Calculated properties

SrAl2Te4 in P4/nbm, no. 125 by mBJ -> electron effective mass m* 0.31 mₑ
Na2HPS4 in Cm, no. 8 by optPBE-vdW -> electron effective mass m* 0.96 mₑ
AlB2P2As in I-4m2, no. 119 by TASK (remark: doubtful) -> electron effective mass m* 0.31 mₑ
Cs2K2CdP2 in R-3m, no. 166 by r²SCAN -> electron effective mass m* 0.32 mₑ
In4SOTe4 in Imm2, no. 44 by r2SCAN+D3(BJ) -> electron effective mass m* 0.26 mₑ
Ge2O3 in R-3 by LDA -> electron effective mass m* 1.28 mₑ
ZnIn2SiO6 in R-3, no. 148 by SCAN+rVV10 -> electron effective mass m* 0.26 mₑ
ScSb3Se4Te2 in Cm, no. 8 by r2SCAN+D3(BJ) -> electron effective mass m* 0.31 mₑ
Fr2MnCl6 in Fm-3m, no. 225 by PBEsol -> electron effective mass m* 1.24 mₑ
BaBeSbH in P3m1, no. 156 by LDA -> electron effective mass m* 0.86 mₑ
CsNa2YCl6 in R3 by PBEsol (remark: doubtful) -> electron effective mass m* 0.82 mₑ
KSrP in F-43m, no. 216 by LDA -> electron effective mass m* 0.23 mₑ